First-principles data

r2SCAN run on InTa2Se2S2 (Imm2) finished: length of lattice vector a = 3.424 Å, b = 16.05 Å, unit-cell parameter c = 5.885 Å, D_calc = 7.174 g/cm3, average nearest-neighbor distance ⟨dNN⟩ = 2.591 Å, separation of the closest pair of atoms = 2.444 Å
PBEsol run on Nb3Ti2CN4 (P-6m2), neutral interstitial C (C_i), 40-atom simulation cell finished: average DOS within approximately ±0.4 eV of the Fermi level = 0.415 states/eV per atom
MS1 run on H3CuZnO3Cl (P2_1/m), neutral interstitial H (H_i), 36-atom supercell, elemental reference states (remark: doubtful: it includes the strain energy of another functional's geometry) finished: formation energy E_f = 0.85 eV
PBEsol run on CsLiCd3O4 (cesium lithium cadmium oxide) (Cm), (010) face, 7.5 Å thick film finished: electron affinity (EA) = 3.50 eV